Within PBEsol, NbAlAs2 [P3m1, #156] (at p = 12 GPa) is found to have a D_calc of 6.389 g cm⁻³, a ⟨d_NN⟩ of 2.419 Å and an average of the 4 shortest interatomic distances from the As site of 2.466 Å.

Hg5S2Se2Te [I-4m2, #119] (Imm2-type order, 57% pairs of dissimilar atoms) was studied in PBEsol, where its D_calc equals 7.854 g cm⁻³ and its ⟨d_NN⟩ equals 2.629 Å.

Within PBE, HgBe3S3Se [P3m1, #156] is found to have a D_calc of 4.715 g cm⁻³, a ⟨d_NN⟩ of 2.186 Å, an a of 3.620 Å, a lattice parameter c of 12.50 Å and an average of the 4 shortest interatomic distances from the Be site of 2.179 Å.

Within PBE, InGaAl2Sb4 [Pm, #6] is found to have a D_calc of 4.756 g cm⁻³, a ⟨d_NN⟩ of 2.715 Å, an a of 7.745 Å, a b-axis length of 4.477 Å, a lattice parameter c of 7.750 Å and a lattice parameter β (conventional cell) of 109.5 degrees.

AlTaO4 [Pc, #7] was studied in LDA, where its D_calc equals 7.949 g cm⁻³, its ⟨d_NN⟩ equals 1.852 Å, its a equals 4.718 Å, its b-axis length equals 4.731 Å, its lattice parameter c equals 5.122 Å and its lattice parameter β (conventional cell) equals 96.37 degrees. When AlTaO4 (alumotantite, Pbcn) is measured, the density is 7.47 g/cm³.

SiTi [Fm-3m, #225] (biaxial ε_∥ = -1.5%, (001) plane) was studied in PBE, where its D_calc equals 3.909 g cm⁻³, its ⟨d_NN⟩ equals 2.510 Å, its d_min(Si–first shell) equals 2.510 Å, its longest center-to-vertex distance in the Si coordination polyhedron equals 2.561 Å and its lattice strain Δd/d_0 of the (001) planes equals 0.522 %. As measured, unstrained SiTi (Pnma) has a density of 4.32 g/cm³ (X-ray).

Within rVV10, Ge2VSbS5 [P3m1, #156] is found to have a D_calc of 4.154 g cm⁻³, a ⟨d_NN⟩ of 2.615 Å, an a of 3.812 Å, a lattice parameter c of 15.20 Å and a S-site bond distance averaged over the first neighbor shell of 2.666 Å.

Within r2SCAN, NaScHfTiO6 [F-43m] is found to have a D_calc of 5.365 g cm⁻³, a ⟨d_NN⟩ of 2.095 Å, an a of 7.847 Å and an average of the 12 shortest interatomic distances from the Sc site of 2.775 Å.